DFT results

PBEsol on rescaled r2SCAN geometries predicts that cleavage fracture on a (10-10) plane decorated with Pd_Ta substitutional defects in NTa in P-6m2 (WC-type structure, 2.95 Pd per nm² or 1 per 4 primitive cells of the plane, neutral cell, cut between atomic planes 1.70 Å apart, with N outermost on one side and Ta on the other) (remark: not checked against measurements; may be of another magnetic state; the clean faces are a reconstruction, which may need heat to form) has a segregation energy per Pd atom from the bulk to the relaxed fracture surface (negative for an embrittler) of -0.48 eV, a relative change in relaxed work of separation with respect to the pure crystal of -5.4 % and an energy per unit cross-sectional area to cleave into two relaxed surfaces of 3.97 J/m2.